First-principles data

DD-PBE0 run on H_i in a-InGaZnO4 (quench rate 3 K/ps), 168-atom cell, configuration 5, Fermi energy at the conduction band edge, ½H2 reference (remark: a learned potential made the glass; not checked against measurements; includes a lasting rearrangement of the glass) finished: defect formation energy at the lowest-energy site (q = -1, OH beside two trapped electrons) = 0.11 eV
DD-PBE0 run on interstitial hydrogen in amorphous gallium zinc oxide (Ga:Zn = 2:1), average over samples, Fermi energy at the conduction band bottom, with respect to ½H2 (remark: a learned potential made the glass; not checked against measurements) finished: site-minimum formation energy, charge +1 = 0.18 eV, formation energy at the most stable site in charge state -1 (hydride only at charge -1) = -0.51 eV
HISS run on interstitial hydrogen in amorphous indium gallium zinc oxide (In:Ga:Zn = 1:3:2), 168-atom cell, configuration 3, Fermi energy at the conduction band edge, ½H2 reference (remark: a learned potential made the glass; not checked against measurements) finished: site-minimum formation energy, charge +1 = -0.63 eV, formation energy at the most stable site in charge state -1 (hydride only at charge -1) = 0.28 eV, defect formation energy at the lowest-energy site (q = -1, OH beside two trapped electrons) = -0.11 eV
HSE06 (relaxed in HSE06) run on interstitial hydrogen in amorphous indium zinc oxide (In:Zn = 1:3), 153-atom cell, configuration 4, Fermi energy at the conduction band edge, ½H2 reference (remark: a learned potential made the glass; not checked against measurements) finished: site-minimum formation energy, charge +1 = -0.91 eV, formation energy at the most stable site in charge state -1 (hydride only at charge -1) = 1.05 eV